Within r2SCAN+rVV10, an antiparallel bilayer of CdBr2 on InSe with its upper layer shifted 7/12 of the cell's long diagonal from AbbA AcB stacking (sites lettered from the bottom, anions in capitals, strained to a common lattice, AbbA BaC is at 1/3) (remark: not checked against measurements) is found to have an energy relative to AbbA BaC stacking of 10.21 meV per unit cell, an interlayer spacing between the facing atomic planes of 3.246 Å and an electrostatic potential step (vacuum above minus below) of 66.5 mV.
TiN (space group Fm-3m) (in tension along [110], other stresses relaxed) was studied in r2SCAN (remark: past the first instability in r2SCAN), where its volume change (at 15% tensile strain) equals 8.1 %, its volume change (at 17.5% tensile strain) equals 9.6 %, its volume change (at 20% tensile strain) equals 11.0 %, its volume change (at 22.5% tensile strain) equals 12.2 %, its volume change (at 25% tensile strain) equals 13.7 % and its volume change (at 27.5% tensile strain) equals 15.4 %.
N on O's site in a stack of orthorhombic Hf0.5Zr0.5O2 between W(001) electrodes (1.8 Å from the electrode's outer plane at interface 2, at a site bonded to 1 W + 2 Zr, 7.5×10¹³ per cm²) was studied in r2SCAN (remark: one site in one model), where its number of Bader electrons that the electrode gains from the defect equals -0.22, its length of the N atom's shortest bond, to W equals 1.9 Å and its Bader charge of the N atom equals -1.54 e.
the gas-phase reaction PbF2 → PbF + F was studied in ωB97M(2)//PBE0-D3(BJ) (remark: spin-orbit coupling is treated only roughly), where its bond dissociation enthalpy at 298 K equals 430.0 kJ/mol.
Within rev-vdW-DF2//r2SCAN+rVV10, the etch step (*Si)2(*SiF)SiF + CF2(g) → (*Si)2SiF-CF2-*SiF (CF2 inserting into the Si-Si dimer bond) on Si(100)-(2×1):F with one F per dimer atom (1.18 nm² cell) (remark: r2SCAN+rVV10 missed its lab check on barriers; a barrierless path may exist) is found to have an activation barrier (from the adsorbed state) of 0.19 eV, a transition-state energy (relative to the separated reactants) of -0.08 eV, a reverse barrier of 2.41 eV and an overall barrier (largest rise from any state to a later one) of 0.19 eV.
Within detailed balance with unit sticking on RPBE//rev-vdW-DF2, AlH₃(N(CH₃)₃) on RuAl(100) terminated by aluminum (remark: the same calculation in rev-vdW-DF2 missed its lab check on binding energies) is found to have a log10 of the desorption rate constant in s⁻¹ (200 °C) of 5.5, a log10 of the desorption rate constant in s⁻¹ (300 °C) of 7.7 and a log10 of the desorption rate constant in s⁻¹ (400 °C) of 9.2.
Rh(C₂H₅)(PF₃)₂(a) → Rh(PF₃)₂(a) + C₂H₅(a), RhAl(110), Al/Rh termination was studied in optB88-vdW//rev-vdW-DF2 (remark: the same calculation in rev-vdW-DF2 missed its lab check), where its activation barrier from the adsorbed reactant equals 0.36 eV.
Te impurity at the Σ5 (310)[001] symmetric tilt grain boundary in face-centered cubic Ag (substituting for Ag 3.1 Å from the boundary plane, one solute atom per 1.07 nm²) was studied in r2SCAN (remark: this method missed its lab check), where its segregation energy from a substitutional site in bulk Ag (negative if bound) equals -0.14 eV.
a 3-atom Rh cluster on bare Si0.5Ge0.5(100), with buckled dimers (p(2×2)) (lowest form found, including any reaction with the surface) was studied in r2SCAN+rVV10 (remark: may include a change of the surface itself; an atom lies within the surface; it reacts with the surface, and a lower structure may well be missing), where its shortest Rh-Rh distance within the cluster equals 3.04 Å, its shortest distance to a surface Si atom equals 2.27 Å, its net Bader charge on the cluster equals -2.90 e, its net Hirshfeld spin moment on the cluster equals 0.0 μB and its adhesion energy against the free cluster frozen in this shape (positive if bound) equals 15.15 eV.
Within r2SCAN on r2SCAN+rVV10 geometries, an N atom (in Br2H2HfN; bonded to 2 H and Hf; accepting an H bond from O) of the adsorbed product of the step O-HfBr3* + NH3 → O-HfBr2(NH2)* + HBr (earlier: HfBr4 binds at O-H and loses Br as HBr) on α-cristobalite SiO₂(101) surface with 4.9 single silanol groups per nm² (coverage 0.61 per nm²) (remark: the product may have lower forms) is found to have a Bader charge of N (ground state) of -1.41 e, a Bader charge of N (with the core hole, counting its charge) of -1.30 e and an adsorbate's gain of Bader electrons with the core hole (which overstates the charge transfer) of 0.16.
A Si dangling bond (backed by three Si, a centre of the Pb family) with added F near the interface of SiO2 on Si0.75Ge0.25(110) strained to Si (0.8 Å into the Si0.75Ge0.25 from interface 2) was studied in HISS (remark: one site in one model; shallow levels aren't counted; a lower structure may be missing), where its stable charge across the gap of Si0.75Ge0.25 equals 0.00 e.
The mean spectrum of 8 random O atoms in amorphous mixed oxide of indium, gallium and zinc in the atomic proportions 1:2:1 (defect-free, quenched sample 4, 1 eV broadening, energy scale calibrated to ZnO's measured peak) was studied in LAK with a full core hole on r2SCAN geometries (remark: not checked against measurements; a learned potential made the glass), where its peak cross-section of the O K-edge absorption (the only peak) equals 1.02 Mb.
SiH4 adsorbed on bare GaP(110) (coverage 0.80 per nm², intact) was studied in rev-vdW-DF2//r2SCAN+rVV10 (remark: the same calculation in r2SCAN+rVV10 missed its lab check), where its adsorption energy (negative if bound) equals -0.33 eV.
the surface reaction H₂O(ads) + O(ads) → 2 OH(ads) on Al/Ir-terminated IrAl(110) was studied in optB88-vdW//rev-vdW-DF2 (remark: not checked against measurements), where its reaction energy (each species adsorbed separately) equals -0.16 eV.
Within rev-vdW-DF2, Ir(MeCp)(cod) adsorbed on Ir(111) precovered with 5.6 NH per nm² (1.61 nm² cell, cod: 1,5-cyclooctadiene) (remark: the layer has a lower arrangement that the search missed; the search may have missed a lower arrangement of the layer) is found to have a net Bader charge on the adsorbate of -0.02 e, a work function change on adsorption of -0.04 eV and a highest harmonic wavenumber of the adsorbate of 3147 cm-1.
Sn-doped polar orthorhombic (Pca2_1) Hf₀.₅Zr₀.₅O₂ with Sn on 6.25% of the cation sites and uncompensated vacancies on 1.56% of the O sites (stress-free, one quasi-random Hf15Zr15Sn2O63 cell, single domain, axis 1 the long one and 3 along the polarization as counted from fluorite) was studied in HSE06 (remark: not checked against measurements), where its piezoelectric constant d33 equals -1.6 pm/V, its piezoelectric constant d31 equals -6.8 pm/V, its piezoelectric constant d32 equals -2.1 pm/V, its piezoelectric constant d15 equals -5.7 pm/V, its piezoelectric constant d24 equals 6.0 pm/V and its piezoelectric constant d33,f of a clamped film (along c) equals -3.67 pm/V.
Slip by 1/2[1-11] on (110) in V (space group Im-3m) (under 2% tensile biaxial strain in the plane) was studied in r2SCAN, where its slip vector length equals 2.635 Å.
An O atom (bonded to 1 In, 2 Ga and 1 Zn; 3.79 Å from the defect) at interstitial H (charge -1; as a hydroxyl; nearest metals In at 2.6 Å, In at 2.6 Å, Ga at 2.7 Å, Zn at 2.8 Å and In at 3.1 Å) in amorphous mixed oxide of indium, gallium and zinc in the atomic proportions 3:1:2 was studied in HSE06 on r2SCAN geometries (remark: such values missed their lab check; a learned potential made the glass; it may ionize in a larger cell; metals trap two of the electrons, and in HSE06 such forms are almost never as stable as charge +1), where its quadrupole coupling C_Q of ¹⁷O equals -3.94 MHz.
Within r2SCAN, an In atom (bonded to 5 O; 3.25 Å from the defect) at an O vacancy holding two H (charge 0; as two H on metals; the missing O was bonded to 2 Ga and 2 Zn; nearest metals Ga at 1.8 Å, Zn at 2.1 Å, Ga at 2.7 Å, Zn at 2.7 Å and Zn at 3.6 Å) in amorphous InGaZnO4 of low density (5.24 g/cm³) (remark: not checked against measurements; a learned potential made the glass; includes a lasting rearrangement of the glass; with the core hole its sign may differ) is found to have an initial-state In 1s binding-energy shift (relative to its element's mean in the defect-free film) of -0.30 eV and an initial-state In 1s binding-energy shift (relative to the same atom without the defect) of 0.11 eV.
An O atom (neighbours Zn at 1.92 Å (which has 4 O), Zn at 1.97 Å (4 O), In at 2.09 Å (4 O), In at 2.34 Å (6 O); 2.88 Å from the defect) at an O vacancy holding one H (charge +1; as H on metal; the missing O was bonded to 1 In, 1 Ga and 2 Zn; nearest metals Ga at 1.9 Å, Zn at 2.0 Å, In at 2.5 Å, Zn at 2.6 Å and Zn at 3.3 Å) in amorphous mixed oxide of indium, gallium and zinc in the atomic proportions 1:1:4 was studied in LAK ΔSCF on r2SCAN geometries (remark: not checked against measurements; a learned potential made the glass; without the cell's charged background, about 0.2 eV higher per unit of positive charge), where its core-level O 1s binding-energy shift (relative to its element's mean in the defect-free film) equals 0.20 eV.
the dissociation of adsorbed CH₃CH₂O into adsorbed CH₃CHO and H on Co(0001) was studied in rev-vdW-DF2 (remark: not checked against measurements), where its reaction energy (each species adsorbed separately) equals 0.31 eV.
Within r2SCAN with HSE06 band edges, interstitial Pd (Pdᵢ) in t-ZrO₂ (with the pure elements as reservoirs) (remark: a lower state may be missing; not checked against measurements) is found to have a formation energy with Fermi level in mid gap of 4.88 eV and a most stable charge with Fermi level in mid gap of 2 e.
Within ωB97M-V/C-PCM//B3LYP-D4, H₂SO₄-mediated Si–N bond cleavage in the Si(NH₂)₂F-NHSiH₃ cluster model of SiN_x in water (3 further explicit waters, etchant at 1 mol/L, its parts already together, a second alternative to the lowest path found, associative path) (remark: this method missed its lab check; the vibrations don't confirm a saddle; ωB97M-V's Si-N barriers are far below those from measured etch rates) is found to have a Gibbs energy barrier at 25 °C (largest rise from the reactants or any minimum reached first) of 47.3 kJ/mol.
LuNi₂Si₂ (space group I4/mmm) ((111) top surface, current along [1-10], single crystal with fully diffuse surfaces) was studied in r2SCAN + a Boltzmann size-effect model (remark: not checked against measurements; its bulk resistivity comes from a calculation that missed its lab check), where its square-wire resistivity at 295 K (5 nm wide) equals 41.2 μΩ cm, its square-wire resistivity at 295 K (10 nm wide) equals 31.2 μΩ cm and its square-wire resistivity at 295 K (20 nm wide) equals 25.9 μΩ cm.